KTlTe5 in No. 8 by DFT (r2SCAN) => cell parameter a 11.27 Å, lattice constant b 9.015 Å, lattice constant c 5.697 Å
Y2Sc3GaN6 in C2/m by hybrid DFT (HSE06) => calculated max. energy gap near EF 1.361 eV, calculated electronic gap between occupied and empty levels 1.361 eV